Calculated properties

## ZrNH (space group P-62m)
TASK results
theoretical min. direct gap minus Eg (TASK mGGA): 0.11 eV

## Tm2O2(O2) (space group C2/m)
HSE06 results
remark: 4f levels left out
theoretical minimum direct band gap: 6.10 eV